Computed values

When Zn2SnGeP4 in P1, no. 1 is calculated with HSE06, the calculated bandgap is 1.9 eV. When CsCd4Bi3 in P4/mmm, no. 123 (uniaxial [110] strain of +2.4%, laterally clamped) is calculated with HSE06, the N(E) within ~0.2 eV of EF is 0.076 states/eV per atom. When LiAg2TaSe4 in I-4, no. 82 (uniaxial [100] strain of -4.5%, laterally clamped) is calculated with r²SCAN (remark: doubtful), the effective mass of electrons is 0.77 m_0. When K2MgCoH6 in P-3m1 (at 10 GPa) is calculated with GAM, the N(E) within ~0.2 eV of EF is 0.303 states/eV per atom. We ran rVV10 on C18H10Cl2O2Se2 in P-1 and found that its enthalpy of formation is -0.2 eV/atom. When C20H12N4S4 in C2/c, no. 15 is calculated with rVV10 (remark: doubtful: the cell isn't fully relaxed), the Voigt–Reuss–Hill shear modulus is 5.24 GPa, the Hill-averaged Young's modulus is 13.71 GPa and the VRH Poisson's ratio is 0.310. We ran HSE06+D3 on C18H4Br4N4S4 in P-1, no. 2 (P = 2 GPa) and found that its average volume per atom is 13 Å^3/atom. We ran LDA on CaIrP in Pmc21, no. 26 and found that its calculated bandgap is 0.0 eV. When SrLaGa8 in C2/m, no. 12 is calculated with MACE-MPA-0 (machine-learned potential), the average volume per atom is 21 Å^3/atom. We ran PBEsol on WO3 in P-421m, no. 113 (under biaxial strain of +0.5% in the (110) plane) and found that its strain energy per atom is 0.446 meV per atom and its average of the two in-plane principal stresses (tension taken as positive) is 1.227 GPa. When Ta2WSiC4 in P3m1, no. 156 (under biaxial strain of +1.5% in the (0001) plane) is calculated with r²SCAN, the relative change in the (0001) interplanar spacing is -1.301 %. We ran PET-MAD-S 1.6 (machine-learned potential) on AlBP2 in R3m, no. 160 and found that its average volume per atom is 16 Å^3/atom. We ran LDA on ScZr2As in Cmcm, no. 63 (remark: doubtful: it includes the strain energy of another functional's geometry) and found that its enthalpy of formation is -0.7 eV/atom. We ran PET-MAD-S 1.6 (machine-learned potential) on Y2Cu4As5 in I4/mmm, no. 139 (uniaxial [110] strain of +0.8%) and found that its strain energy per atom is 0.392 meV per atom and its uniaxial stress σ (positive in tension) is 0.860 GPa. We ran SevenNet-l3i5 (machine-learned potential) on Ta2Ag2C in R-3m, no. 166 and found that its enthalpy of formation is -0.2 eV/atom. We ran LDA on RbLiH2Br2Cl2 in C2, no. 5 (uniaxial [010] strain of -2.4%) and found that its orientationally averaged effective hole mass (harmonic average) is 1.964 m_0. When TiBr2I2 in Cmmm (+3.6% shear strain between [001] and [100]) is calculated with SCAN, the calculated bandgap is 0.5 eV. When Sn2As2Se5 in P-3m1, no. 164 is calculated with r²SCAN+D3(BJ) (remark: doubtful: the gap is so narrow that the bands may be inverted), the effective mass of electrons is 0.23 m_0. When LaFe4Al8 in I4/mmm, no. 139 is calculated with AM05, the magnetization M is 0.4 μB/atom. We ran r²SCAN on ScPdNiGa in P63mc, no. 186 and found that its enthalpy of formation is -0.7 eV/atom. We ran BEEF-vdW on BaSrHgSn in F-43m, no. 216 and found that its Voigt–Reuss–Hill shear modulus is 19.01 GPa, its Hill-averaged Young's modulus is 45.89 GPa, its elastic stiffness constant C11 is 51.24 GPa, its elastic stiffness constant C12 is 13.55 GPa and its elastic stiffness constant C44 is 19.11 GPa. We ran PBEsol on Hf2CBi in P63/mmc, no. 194 and found that its enthalpy of formation is -0.7 eV/atom. When Pb3MgS4 in P4/mmm, no. 123 (under biaxial strain of +3% in the (001) plane) is calculated with HSE06, the average volume per atom is 26 Å^3/atom. We ran HSE06 on MgZrAu in P-62m, no. 189 (remark: without LO-TO splitting) and found that its maximum zone-center phonon frequency (no LO-TO splitting) is 314 1/cm. We ran HSE06 on Al6SbAs5 in R3 and found that its ΘD (elastic) is 377.2 K. We ran r²SCAN on Ti2NbCo3 in Amm2, no. 38 and found that its magnetization M is 0.7 μB/atom. When PtPdGeSi in P4mm is calculated with LDA, the enthalpy of formation is -0.5 eV/atom. We ran HSE06+D3 on C12H12N2Te2 in P-1 (at 2 GPa) and found that its maximum distance from C to its first-shell neighbors is 1.486 Å and its volume change is -12.74 %. We ran PBEsol on ScTiTaO6 in P-31c, no. 163 and found that its average volume per atom is 11 Å^3/atom. We ran PET-OMat-S (machine-learned potential) on U2Pt2Sn in P4/mbm, no. 127 and found that its average volume per atom is 22 Å^3/atom. We ran r²SCAN on YCo2Ga2 in I4/mmm and found that its N(E) within ~0.2 eV of EF is 0.494 states/eV per atom. We ran PBEsol on Ti4InSiC2 in P-6m2, no. 187 and found that its enthalpy of formation is -0.8 eV/atom.